We ran r²SCAN on CaScS2 (R-3m) and found that its elastic constant C11 is 152 GPa, its elastic constant C12 is 38.3 GPa, its elastic constant C13 is 52.5 GPa, its elastic constant C33 is 144 GPa, its elastic constant C44 is 70.9 GPa and its elastic constant C14 is 20.1 GPa. When BaAgAl6 (#123) is calculated with r²SCAN, the elastic constant C11 is 111 GPa, the elastic constant C12 is 20.6 GPa, the elastic constant C13 is 48.2 GPa, the elastic constant C33 is 127 GPa, the elastic constant C44 is 39.1 GPa and the elastic constant C66 is 29.9 GPa. We ran r²SCAN+rVV10 on monoclinic K2SnCl6 and found that its elastic constant C46 is 1.7 GPa. We ran r²SCAN+rVV10 on C10H8CoN14 (#15) and found that its elastic constant C46 is -3.3 GPa.